DFT results

## Ni<sub>4</sub>GaGe<sub>3</sub> in Pmc2<sub>1</sub>, no. 26
DFT-r2SCAN results
modulus of elasticity in shear: 69 GPa
Young's modulus: 179 GPa

## Ti<sub>2</sub>NiSi<sub>2</sub> in Immm, no. 71
DFT-r2SCAN results
modulus of elasticity in shear: 111 GPa
Young's modulus: 274 GPa

## V<sub>3</sub>Zn in Pm-3n, no. 223
DFT-r2SCAN results
modulus of elasticity in shear: 64 GPa
Young's modulus: 166 GPa

## Mg<sub>3</sub>UN<sub>4</sub> in I4/mmm, no. 139
DFT-r2SCAN results
modulus of elasticity in shear: 106 GPa
Young's modulus: 261 GPa

## Li<sub>8</sub>Mg in R-3, no. 148
DFT-r2SCAN results
modulus of elasticity in shear: 6 GPa
Young's modulus: 15 GPa

## Ta3Se4 in P63/m
DFT-r2SCAN results
modulus of elasticity in shear: 50 GPa
Young's modulus: 126 GPa

## Nb<sub>3</sub>TeI<sub>7</sub> in P3m1, no. 156
r2SCAN+rVV10 results
modulus of elasticity in shear: 18 GPa
Young's modulus: 44 GPa

## Cu2GaAlSe4 in I-4
DFT-r2SCAN results
modulus of elasticity in shear: 32 GPa
Young's modulus: 83 GPa

## Mg3GeO5 in P63mc
DFT-r2SCAN results
modulus of elasticity in shear: 50 GPa
Young's modulus: 133 GPa

## FeIr5 in C2/m
DFT-r2SCAN results
modulus of elasticity in shear: 189 GPa
Young's modulus: 476 GPa

## MnV<sub>2</sub>O<sub>5</sub> in Cmcm, no. 63
r2SCAN+U results
modulus of elasticity in shear: 65 GPa
Young's modulus: 173 GPa

## CaCu2O3 in Pmmn
r2SCAN+U results
modulus of elasticity in shear: 34 GPa
Young's modulus: 86 GPa